DFT results

Q: What does RPBE//rev-vdW-DF2 give for *MoF3 → *MoF2 + *F over Mo(110) (remark: this method puts whole depositions too far uphill)?
A: The reaction energy relative to isolated adsorbed species, without coadsorbate interactions is -0.25 eV.

Task: estimate the r2SCAN+rVV10//rev-vdW-DF2 result for *SiCl(CH3)3 → *Si(CH3)3 + *Cl over Ru(0001) (remark: not checked against measurements).
Answer: reaction energy relative to isolated adsorbed species, without coadsorbate interactions -1.47 eV

Q: What does RPBE//rev-vdW-DF2 give for the reaction Ir(MeCp)(cod)* → Ir(cyclo[C(CH2)CHCHCHCH])(cod)* + H* on Ir(111) (cod: 1,5-cyclooctadiene) (remark: this method puts whole depositions too far uphill)?
A: The reaction energy relative to isolated adsorbed species, without coadsorbate interactions is -1.47 eV.

Task: estimate the optB88-vdW//rev-vdW-DF2 result for loss of one H atom from adsorbed CH3C(CH)NH2 to the surface, forming CH3C(CH)NH* and H*, on Si-terminated CoSi2(111) (remark: not checked against measurements).
Answer: reaction energy relative to isolated adsorbed species, without coadsorbate interactions -0.57 eV

Task: estimate the rev-vdW-DF2 result for NHNH(ads) → NHN(ads) + H(ads) on TiN(100) with mixed N/Ti termination (remark: not checked against measurements).
Answer: reaction energy relative to isolated adsorbed species, without coadsorbate interactions 0.93 eV

Task: estimate the r2SCAN+rVV10 result for the reaction O-H* + HfCl4 → O-HfCl3* + HCl at a full inhibitor layer of (dimethylamino)trimethylsilane (bound by SiMe3(NMe2) + H* → SiC3H9* + C2H7N; 3.9 per nm²) on non-crystalline Ta2O5 with 4.7 surface OH groups per square nanometer (slab cell with a surface area of 1.27 nm²) (remark: not checked against measurements; one patch of a glass that a learned potential made; the slab has a lower form).
Answer: overall reaction energy, separated reactants to separated products 1.39 eV

Q: What does RPBE//rev-vdW-DF2 give for SiH3CH3(ads) → SiH2CH3(ads) + H(ads) on CoSi(100) with mixed Co/Si termination (remark: not checked against measurements)?
A: The reaction energy relative to isolated adsorbed species, without coadsorbate interactions is -0.16 eV.

Q: What does rev-vdW-DF2 give for AlCl2F(ads) → AlClF(ads) + Cl(ads) on IrAl(110) with mixed Al/Ir termination (remark: this method puts whole depositions too far uphill)?
A: The reaction energy relative to isolated adsorbed species, without coadsorbate interactions is 0.03 eV.